First-principles data

| Crystal | Case | Functional | Computed maximum gap around the Fermi energy [eV] | Computed energy separation between the highest filled and lowest empty states [eV] | measured |
|---|---|---|---|---|---|
| wurtzite SiC | H_Si, 1 in every 24 substituted | PBEsol+D3 | 1.344 | 0.168 | undoped SiC (2H, P63mc): band gap 3.3 eV (298 K, indirect, approximate) |